amorphous SiO2 with 4.1 Si-CH3 per nm², C atom (in a molecule with no bond to the surface; bonded to H, C and N; 0.6 Å below the adsorbate-free surface's top heavy atom) of intact adsorbed imidazole, coverage 0.69 per nm² by r²SCAN ΔSCF on r²SCAN+rVV10 geometries (remark: its lab check passed, but had no case like this; one small patch, and a learned potential made the glass) → C 1s binding energy (referenced to the vacuum level of the adsorbate-free surface, calibrated to one measured line) 289.56 eV